Calculated properties

compound	symmetry	functional	refractive index at long wavelengths	electronic permittivity	refractive index at 589 nm	birefringence at long wavelengths	birefringence at 589 nm	Abbe number
BaTa2O6	Pbam	r²SCAN shifted to the HSE06 gap	2.06	4.26	2.11	0.101	0.119	32